DFT results

LDA+SOC run on CdIr2Sn2 (P-3m1) finished: electronic DOS in a window of about ±0.2 eV centered on the Fermi energy = 0.464 states/eV per atom
r2SCAN+D3(BJ) run on PtNiS4 (C2/m) finished: electronic DOS in a window of about ±0.2 eV centered on the Fermi energy = 0.269 states/eV per atom